Task: estimate the r2SCAN result for solute Hf atoms in copper dialuminide [No. 140] (Δμi ≤ 0 and vacancy E_f ≥ 0 as the only bounds on the rich limits, no limits from other compounds) (remark: this method missed its lab check).
Answer: activation energy for Al-vacancy-mediated diffusion at equilibrium under Cu-rich conditions, referenced to the most stable site 1.76 eV and Al-rich equilibrium activation enthalpy of diffusion via V_Al, with its most stable site as the zero of energy 2.00 eV

Q: What does r2SCAN give for solute Ag atoms in titanium trialuminide [No. 139] (Δμi ≤ 0 and vacancy E_f ≥ 0 as the only bounds on the rich limits, no limits from other compounds) (remark: this method missed its lab check; this route is in doubt)?
A: The activation energy for Al-vacancy-mediated diffusion at equilibrium under Ti-rich conditions, referenced to the most stable site is 2.88 eV and the Al-rich equilibrium activation enthalpy of diffusion via V_Al, with its most stable site as the zero of energy is 4.08 eV.

Task: estimate the optB86b-vdW on r2SCAN geometries result for solute Li atoms in scandium trialuminide [No. 221] (Δμi ≤ 0 and vacancy E_f ≥ 0 as the only bounds on the rich limits, no limits from other compounds) (remark: the same calculation in r2SCAN missed its lab check).
Answer: Al-rich equilibrium activation enthalpy of diffusion via V_Al, with its most stable site as the zero of energy 3.11 eV and activation energy for Al-vacancy-mediated diffusion at equilibrium under Sc-rich conditions, referenced to the most stable site 1.90 eV

Task: estimate the PBEsol on r2SCAN geometries result for solute Ni atoms in ruthenium aluminide [No. 221] (Δμi ≤ 0 and vacancy E_f ≥ 0 as the only bounds on the rich limits, no limits from other compounds) (remark: the same calculation in r2SCAN missed its lab check; this route is in doubt).
Answer: activation energy for Al-vacancy-mediated diffusion at equilibrium under Ru-rich conditions, referenced to the most stable site 6.63 eV and Al-rich equilibrium activation enthalpy of diffusion via V_Al, with its most stable site as the zero of energy 10.38 eV